Within LAK on r2SCAN geometries, a Ga atom (bonded to 5 O; 3.85 Å from the defect) at an O vacancy holding one H (charge -1; as H on metal; the missing O was bonded to 1 In, 1 Ga and 2 Zn; nearest metals Zn at 1.9 Å, Ga at 1.9 Å, In at 2.3 Å, Zn at 2.4 Å and Ga at 3.5 Å) in low-density a-InGaZnO4 (ρ = 5.53 g/cm³) (remark: such values missed their lab check; a learned potential made the glass; it may ionize in a larger cell; metals trap two of the electrons, and in HSE06 such forms are almost never as stable as charge +1) is found to have a quadrupole coupling C_Q of ⁷¹Ga of 8.8 MHz.